{"compound": "cubic ZrNi4Cu", "space_group": "F-43m", "method": "r²SCAN", "total magnetic moment per atom [μ_B/atom]": 0.00}
{"compound": "tetragonal SrIn4", "space_group": "I4/mmm", "method": "r²SCAN", "crystallographic density Dx [g/cm³]": 6.22, "signed distance to the hull of all other phases (positive above) [meV per atom]": -12, "cohesive energy of the solid [eV per atom]": 2.69, "DOS(EF) [per eV per atom]": 0.18}
{"compound": "tetragonal Sc4Ru7Si2As4", "space_group": "I4/mmm", "method": "r²SCAN", "formation energy [eV per atom]": -0.85}
{"compound": "TlFeO3", "space_group": "Pnma", "method": "a study of an altermagnet's splitting in HSE06 (with r2SCAN+U's k-mesh correction)", "remark": "from a coarse k-mesh", "mean AM spin splitting at the HSE06 level [eV]": 0.024}